First-principles data

Crystal & Space group & System & Functional & Substitution energy E_sub [eV] \\
\hline
Si3CGe2 & P3m1 & P substituting for Ge (site 1 of 2), 1 in 8 & PBEsol & -0.50 \\